Calculated properties

[HSE06 without dispersion (on r2SCAN+rVV10's structures)] 2H-tungsten(IV) selenide, scheme: MBD-FI, parts: layers: exfoliation energy in HSE06 without a dispersion term = -2.2 meV/Å²
[r2SCAN+rVV10] AgZn2AlTe4 (I-42m), neutral Zn vacancy, Zn-rich: defect formation energy = 2.27 eV